Simulation summary

## La4PdGa12 (Im-3m), (110) surface
DFT (r2SCAN) results
surface energy per unit area: 0.95 J m-2

## CaNi2O4 (Cmcm)
DFT (r2SCAN) results
calculated density: 5.35 g cm⁻³
formation energy ΔEcp relative to the most competing phases: 48 meV per atom
cohesive energy Ec: 4.93 eV per atom
density of states at the Fermi energy: 0.18 per eV per atom

## ordered Ag2Mg0.125Cd0.875SiTeSe3 (Cm), no spin
r2SCAN+rVV10 results
calculated density: 5.56 g cm⁻³
cohesive energy Ec: 3.26 eV per atom

## Ca12Cr11TaO48 (C222)
r2SCANh results
calculated density: 3.37 g cm⁻³
formation energy ΔEcp relative to the most competing phases: 40 meV per atom